Computed values

When the SiF(CH₃)₃ adsorbate on W(110) is calculated with detailed balance with unit sticking on optB88-vdW//rev-vdW-DF2 (remark: the same calculation in rev-vdW-DF2 missed its lab check on binding energies), the common logarithm of the desorption rate coefficient k_des in s⁻¹ at 200 °C is 9.7, the common logarithm of the desorption rate coefficient k_des in s⁻¹ at 300 °C is 10.7 and the common logarithm of the desorption rate coefficient k_des in s⁻¹ at 400 °C is 11.4.
We ran detailed balance with unit sticking on rev-vdW-DF2 on NH3 adsorbed on Ru(0001) (remark: this method missed its lab check on binding energies) and found that its common logarithm of the desorption rate coefficient k_des in s⁻¹ at 200 °C is 3.7, its common logarithm of the desorption rate coefficient k_des in s⁻¹ at 300 °C is 5.6 and its common logarithm of the desorption rate coefficient k_des in s⁻¹ at 400 °C is 7.0.
We ran detailed balance with unit sticking on RPBE//rev-vdW-DF2 on SiO* on Si-terminated NbSi₂(10-12) (remark: the same calculation in rev-vdW-DF2 missed its lab check on binding energies) and found that its common logarithm of the desorption rate coefficient k_des in s⁻¹ at 200 °C is -5.3, its common logarithm of the desorption rate coefficient k_des in s⁻¹ at 300 °C is -1.5 and its common logarithm of the desorption rate coefficient k_des in s⁻¹ at 400 °C is 1.1.
We ran detailed balance with unit sticking on optB88-vdW//rev-vdW-DF2 on CH3CH2CH2CH3 adsorbed on Si-terminated hexagonal MoSi2(10-11) (remark: the same calculation in rev-vdW-DF2 missed its lab check on binding energies) and found that its common logarithm of the desorption rate coefficient k_des in s⁻¹ at 200 °C is 10.4, its common logarithm of the desorption rate coefficient k_des in s⁻¹ at 300 °C is 11.1 and its common logarithm of the desorption rate coefficient k_des in s⁻¹ at 400 °C is 11.6.
We ran detailed balance with unit sticking on optB88-vdW//rev-vdW-DF2 on the C₆H₆ adsorbate on Mo(321) (remark: the same calculation in rev-vdW-DF2 missed its lab check on binding energies) and found that its common logarithm of the desorption rate coefficient k_des in s⁻¹ at 200 °C is -7.6, its common logarithm of the desorption rate coefficient k_des in s⁻¹ at 300 °C is -3.3 and its common logarithm of the desorption rate coefficient k_des in s⁻¹ at 400 °C is -0.4.
We ran detailed balance with unit sticking on r²SCAN+rVV10//rev-vdW-DF2 on Rh(Me-amd)(CO)2 adsorbed on Rh(111) (Me-amd: N,N'-dimethylacetamidinate) (remark: the same calculation in rev-vdW-DF2 missed its lab check on binding energies; the slab's lower magnetic state isn't used) and found that its common logarithm of the desorption rate coefficient k_des in s⁻¹ at 200 °C is -24.3, its common logarithm of the desorption rate coefficient k_des in s⁻¹ at 300 °C is -16.5 and its common logarithm of the desorption rate coefficient k_des in s⁻¹ at 400 °C is -11.1.
When CH₃* on Si-terminated NiSi₂(111) is calculated with detailed balance with unit sticking on r²SCAN+rVV10//rev-vdW-DF2 (remark: the same calculation in rev-vdW-DF2 missed its lab check on binding energies), the common logarithm of the desorption rate coefficient k_des in s⁻¹ at 200 °C is -11.2, the common logarithm of the desorption rate coefficient k_des in s⁻¹ at 300 °C is -6.4 and the common logarithm of the desorption rate coefficient k_des in s⁻¹ at 400 °C is -3.1.
When Ni(CH2CHCH2)Cp adsorbed on Ni(111) is calculated with detailed balance with unit sticking on optB88-vdW//rev-vdW-DF2 (remark: the same calculation in rev-vdW-DF2 missed its lab check on binding energies), the common logarithm of the desorption rate coefficient k_des in s⁻¹ at 200 °C is 6.1, the common logarithm of the desorption rate coefficient k_des in s⁻¹ at 300 °C is 7.9 and the common logarithm of the desorption rate coefficient k_des in s⁻¹ at 400 °C is 9.2.
We ran detailed balance with unit sticking on RPBE//rev-vdW-DF2 on H₂* on Co/Si-terminated CoSi₂(110) (remark: the same calculation in rev-vdW-DF2 missed its lab check on binding energies) and found that its common logarithm of the desorption rate coefficient k_des in s⁻¹ at 200 °C is 13.1, its common logarithm of the desorption rate coefficient k_des in s⁻¹ at 300 °C is 13.3 and its common logarithm of the desorption rate coefficient k_des in s⁻¹ at 400 °C is 13.5.
We ran detailed balance with unit sticking on r²SCAN+rVV10//rev-vdW-DF2 on CHCOH adsorbed on Ir(211) (remark: the same calculation in rev-vdW-DF2 missed its lab check on binding energies) and found that its common logarithm of the desorption rate coefficient k_des in s⁻¹ at 200 °C is -29.1, its common logarithm of the desorption rate coefficient k_des in s⁻¹ at 300 °C is -20.8 and its common logarithm of the desorption rate coefficient k_des in s⁻¹ at 400 °C is -15.0.
When atomic F adsorbed on Si-terminated ZrSi2(021) (axes c < a < b) is calculated with detailed balance with unit sticking on RPBE//rev-vdW-DF2 (remark: the same calculation in rev-vdW-DF2 missed its lab check on binding energies), the common logarithm of the desorption rate coefficient k_des in s⁻¹ at 200 °C is -36.5, the common logarithm of the desorption rate coefficient k_des in s⁻¹ at 300 °C is -27.6 and the common logarithm of the desorption rate coefficient k_des in s⁻¹ at 400 °C is -21.3.
When AlH₂Cl* on Al-terminated Al₃Ta(110) is calculated with detailed balance with unit sticking on r²SCAN+rVV10//rev-vdW-DF2 (remark: the same calculation in rev-vdW-DF2 missed its lab check on binding energies), the common logarithm of the desorption rate coefficient k_des in s⁻¹ at 200 °C is -7.5, the common logarithm of the desorption rate coefficient k_des in s⁻¹ at 300 °C is -3.2 and the common logarithm of the desorption rate coefficient k_des in s⁻¹ at 400 °C is -0.3.